According to r2SCAN-D4/SMD//B3LYP-D4 with 12 explicit outer waters, the aqueous half-reaction [RuOF3(OH)(H2O)] + 2 e⁻ ⇌ [RuF3(OH)3]²⁻ (remark: the method's mean absolute error on like measurements is 0.30 V; a closed shell was kept, though an open one is lower) has a standard reduction potential vs SHE of 1.15 V.